{"formula": "tetragonal AgSrSeH", "sg": "P4/nmm", "xc": "HSE06@PBE", "calculated smallest valence-to-conduction band gap at the same k-point [eV]": 2.087}